We ran PBEsol on K interstitial migration in zinc blende GaAs in F-43m, no. 216 (path: the lowest for long-range travel, charge +1) and found that its diffusion energy barrier is 1.03 eV.
We ran RPBE ΔSCF on r2SCAN+rVV10 geometries on a Co atom (in C11H10Co2O5; bonded to 4 C, and to 4 Co of the surface) of the adsorbed product of the step CCTBA → CO* + C11H10Co2O5* (CCTBA dissociates at its Co-C bond) on clean Co(0001) (coverage 1.19 per nm²) (remark: its lab check passed, but had no case like this; its calibration, in a metal, may not carry over; the product may have lower forms; about the mean of a spin-split line; less sure for a transition metal in a compound) and found that its BE(Co 2p3/2) relative to the Fermi edge with single-line experimental calibration is 779.00 eV.
We ran RPBE ΔSCF on r2SCAN+rVV10 geometries on an O atom (in CO; bonded to C; O-C 1.14 Å) of the adsorbed product of the step Co(C5H5)(CO)* → Co(C5H5)* + CO* (earlier: CoCp(CO)2 dissociates at its bond to CO) on clean Al(111) (coverage 0.91 per nm²) (remark: not checked against measurements; the product may have lower forms) and found that its ΔEB(O 1s) + Φ(adsorbate-free surface), relative to gaseous (C5H5)Co(CO)2, O bonded to C is -2.31 eV.
When adsorbed atomic H on the (111) surface of Ir in Fm-3m (unreconstructed, with the B step (close-packed, with a triangular microfacet), on the vicinal (332) surface with terraces 12.5 Å wide, one H per 8.1 Å of step, with H in the terrace's middle, in an hcp hollow, bonded to 3 Ir of the terrace) is calculated with RPBE on rescaled PBEsol geometries (remark: not checked against measurements; a single point with large forces left, so relaxing it would change the energy), the energy relative to the most stable terrace site is 0.11 eV.
We ran r2SCAN-D4//ωB97X-D3(BJ) on the reaction of MoF5 with H2O2 to form Mo(OOH)F4 and HF in the gas phase (remark: the same calculation in ωB97M-V missed its lab check on activation energies; the saddle lies below the separated products) and found that its doublet TS enthalpy relative to isolated reactants (T = 298 K) is -26.3 kJ/mol.
We ran r2SCAN on an O atom (bonded to 2 In and 1 Ga; 3.32 Å from the defect) at an O vacancy holding one H (charge +1; as H on metal; the missing O was bonded to 1 In and 3 Zn; nearest metals Zn at 1.9 Å, Zn at 2.3 Å, Zn at 2.5 Å, In at 2.8 Å and Zn at 3.8 Å) in amorphous In-Ga-Zn-O (In:Ga:Zn = 2:1:2) (remark: not checked against measurements; a learned potential made the glass; without the cell's charged background, about 0.2 eV higher per unit of positive charge; with the core hole its sign may differ) and found that its initial-state contribution to the O 1s binding energy shift from the average over O atoms in the defect-free film is 0.10 eV and its initial-state O 1s core-level shift (CLS) from the same atom's binding energy in the pristine structure is 0.26 eV.
When interstitial Ti in MgZn7Se8 in F-43m, no. 216 (an ordered alloy) is calculated with r2SCAN with HSE06 band edges (remark: a lower state may be missing; such peaks were too low in GaN), the Eem (radiative h⁺ capture, initial charge +1) is 1.19 eV.
We ran RPBE on rescaled r2SCAN geometries on a free-standing 0.61 nm thick (11-20) film of Cu2Al3 in P-3m1, no. 164 (3 atomic layers) and found that its N(EF) is 0.293 states/(eV atom).
We ran DD-PBE0 on HSE06 geometries on the H–S complex (H(i)–S(O)) in monoclinic HfO2 (charge 0, spin 1/2, on the O site with 3 Hf at a mean 2.08 Å, about C1 symmetry) (remark: this charge is never the stable one) and found that its net unpaired spin on all hydrogen atoms combined is 0.37 electrons, its net unpaired spin on all hafnium atoms combined is 0.14 electrons, its net unpaired spin on all oxygen atoms combined is 0.18 electrons and its net unpaired spin on all sulfur atoms combined is 0.31 electrons.
When MoF6 + Ga(CH3)3 → Mo(CH3)F5 + Ga(CH3)2F (gas-phase ligand exchange) is calculated with transition-state theory with Eckart tunneling on PBE0-D3(BJ)//ωB97X-D3(BJ) (ωB97X-V for some structures) (remark: not checked against measurements), the log10 k at 100 °C (high-pressure limit, k in cm³ molecule⁻¹ s⁻¹) is -20.2, the log10 k at 200 °C (high-pressure limit, k in cm³ molecule⁻¹ s⁻¹) is -19.1, the log10 k at 300 °C (high-pressure limit, k in cm³ molecule⁻¹ s⁻¹) is -18.3 and the log10 k at 400 °C (high-pressure limit, k in cm³ molecule⁻¹ s⁻¹) is -17.8.
We ran DLPNO-CCSD(T)/CBS//B3LYP-D4 plus ωB97M-V/SMD solvation on GeH2(SiH3)–SiH3 + H2O (aqueous Ge–Si cleavage, SiGe cluster model) (no further explicit waters, etchant at 1 mol/L, direct path with no adduct) (remark: this method missed its lab check; ωB97M-V's barriers for Ge and SiGe are far above those from measured etch rates) and found that its Gibbs free energy barrier at 25 °C (largest rise from the reactants or any preceding minimum) is 230.1 kJ/mol and its decadic logarithm of the Eyring–Polanyi rate per bond in s⁻¹ at 25 °C in neat water is -27.5.
When the reaction MoO2Br2* + B* → MoO2Br* + BBr* on Mo(110) precovered with 23.2 B per nm² (1.12 nm² cell) is calculated with optB88-vdW//rev-vdW-DF2 (remark: the same calculation in rev-vdW-DF2 missed its lab check on clean surfaces' barriers; a ligand has nearly left the adsorbed molecule), the reaction barrier referenced to the separately adsorbed reactants is 0.79 eV.
When an O atom (bonded to 4 In at 2.16 to 2.29 Å) in In-Zn-O in the amorphous phase (In:Zn at. ratio 5:1) (defect-free, quenched sample 4) is calculated with HSE06 on r2SCAN geometries (remark: such values missed their lab check; a learned potential made the glass), the C_Q (e²qQ/h) of ¹⁷O is 2.48 MHz.
We ran r2SCAN on the Si impurity in a Σ13 [-111](431) symmetric tilt boundary of BCC W (0.98 solute atoms per nm²) (remark: this method missed its lab check) and found that its strongest-binding-site segregation energy, relative to the most stable site in bulk W (negative if bound) is -1.21 eV.
We ran HSE06 on He interstitial migration in fluorite CaF2 (path: the lowest for long-range travel, charge 0) (remark: not checked against measurements) and found that its minimum eigenvalue of ΔPij = Pij(saddle) − ⟨Pij(ground state)⟩, averaged over orientations, P being the elastic dipole tensor (positive for expansion) is 2.8 eV, its intermediate principal value of the saddle-point elastic dipole tensor relative to the orientation-averaged ground state (positive = expansive) is 3.1 eV and its largest principal value of the saddle-point elastic dipole tensor relative to the orientationally averaged ground-state dipole tensor (positive for lattice expansion) is 5.7 eV.
When wurtzite GaN with 4.17% Sr and 4.17% Zr on the cation sublattice (stress-free, one quasi-random Ga44Sr2Zr2N48 cell, lowest unconstrained path found for polarization reversal in 48 formula units) is calculated with LDA (remark: not checked against measurements), the polarization switching barrier is 103.5 meV per formula unit.